crystal	case	theory	remark	result
bare Mo(110)	reaction ZnEt2 → ZnEt* + Et* (dissociative adsorption), 1.12 nm² cell	r2SCAN+rVV10	the saddle may be that of another motion	TS bond length of the Zn–C bond that is cleaved 2.32 Å; lower bound on the imaginary frequency of the transition state 44 1/cm
bare TiN(100)	reaction ZnEt2 → ZnEt* + Et* (ZnEt2 = diethylzinc), 1.16 nm² cell	r2SCAN+rVV10	-	dTS(Zn–C) of the bond cleaved in the reaction 3.54 Å; lower bound on the imaginary frequency of the transition state 214 1/cm